First-principles data

HgS2Sn (P-3m1)
functional: HSE12s
calculated largest energy gap near the Fermi level: 0.269 eV
calculated ε(lowest unoccupied) − ε(highest occupied): 0.269 eV

ordered InTe0.375Se0.25S0.375 (Cm), neutral vacant Te site (Va_Te) (site 1 of 3), calculated in a cell of 48 atoms
functional: optB88-vdW
density of states within about 0.4 eV of the Fermi energy: 0.323 states/eV per atom

BaO8TiV2 (C2/m)
functional: DFT-PBEsol
a-axis lattice constant: 8.776 Å
cell parameter along the b axis: 5.565 Å
unit-cell parameter c: 7.487 Å
ρ_calc: 3.775 g/cc
average distance from each atom to its closest neighbor: 1.800 Å
conventional unit cell angle β: 92.86 deg

AgS2Tl (I-42d)
functional: PET-MAD-S 1.6 (machine-learned potential)
bulk modulus B0: 53 GPa